Simulation summary

[PBEsol] Cr2AlB2 (Cmmm): N(E) within ~0.2 eV of EF = 0.490 states/eV per atom
[BEEF-vdW] InPd2 (C2/m, monoclinic), (110) surface plane, 7.4 Å thin film: N(E) within ~0.2 eV of EF = 0.489 states/eV per atom